Calculated properties

## rock-salt ErSb
r2SCAN+rVV10 results
optical reflectivity R at 450 nm: 38 %
optical reflectivity R at 550 nm: 39 %
optical reflectivity R at 633 nm: 39 %
optical reflectivity R at 650 nm: 40 %

## Cu2PdSnS4 (I-42m, no. 121)
r²SCAN results
optical reflectivity R at 450 nm: 20 %
optical reflectivity R at 550 nm: 19 %
optical reflectivity R at 633 nm: 28 %
optical reflectivity R at 650 nm: 29 %

## IrAgZn2 (P4/mmm, no. 123)
r²SCAN results
optical reflectivity R at 450 nm: 48 %
optical reflectivity R at 550 nm: 51 %
optical reflectivity R at 633 nm: 54 %
optical reflectivity R at 650 nm: 54 %

## Ba2NiSi3 (Fmmm, no. 69)
r²SCAN results
optical reflectivity R at 450 nm: 38 %
optical reflectivity R at 550 nm: 31 %
optical reflectivity R at 633 nm: 34 %
optical reflectivity R at 650 nm: 35 %

## LaNi2Cu10 (Fmmm, no. 69)
r²SCAN results
optical reflectivity R at 450 nm: 55 %
optical reflectivity R at 550 nm: 60 %
optical reflectivity R at 633 nm: 62 %
optical reflectivity R at 650 nm: 63 %

## Ru3Al2Sn (P4/mmm, no. 123)
r²SCAN results
optical reflectivity R at 450 nm: 45 %
optical reflectivity R at 550 nm: 38 %
optical reflectivity R at 633 nm: 30 %
optical reflectivity R at 650 nm: 29 %

## Y3Sb2As (P-3m1)
r2SCAN+rVV10 results
optical reflectivity R at 450 nm: 38 %
optical reflectivity R at 550 nm: 39 %
optical reflectivity R at 633 nm: 39 %
optical reflectivity R at 650 nm: 38 %

## SrScGa4 (P6/mmm, no. 191)
r²SCAN results
optical reflectivity R at 450 nm: 41 %
optical reflectivity R at 550 nm: 45 %
optical reflectivity R at 633 nm: 46 %
optical reflectivity R at 650 nm: 46 %

## LaNi6Ge4 (P-6m2, no. 187)
r²SCAN results
optical reflectivity R at 450 nm: 44 %
optical reflectivity R at 550 nm: 47 %
optical reflectivity R at 633 nm: 53 %
optical reflectivity R at 650 nm: 54 %

## MnCu4Ga (Cmmm)
r²SCAN results
optical reflectivity R at 450 nm: 48 %
optical reflectivity R at 550 nm: 52 %
optical reflectivity R at 633 nm: 61 %
optical reflectivity R at 650 nm: 63 %

## BaPt3Si (P4mm, no. 99)
r²SCAN results
optical reflectivity R at 450 nm: 48 %
optical reflectivity R at 550 nm: 51 %
optical reflectivity R at 633 nm: 54 %
optical reflectivity R at 650 nm: 54 %

## SrCa2Ge6 (P6/mmm, no. 191)
r²SCAN results
optical reflectivity R at 450 nm: 53 %
optical reflectivity R at 550 nm: 51 %
optical reflectivity R at 633 nm: 49 %
optical reflectivity R at 650 nm: 48 %